Computed values

At the r2SCAN with hybrid band edges level, a-Ti0.7Zn0.3O1.24N0.31 on top of GaN (remark: a learned potential made the glass) shows a valence band step from Ti0.7Zn0.3O1.24N0.31 to GaN of -0.083 eV.
At the r2SCAN with hybrid band edges level, a-Al0.7B0.3O0.91N0.39 on top of GaN (remark: a learned potential made the glass) shows a valence band step from Al0.7B0.3O0.91N0.39 to GaN of 0.411 eV.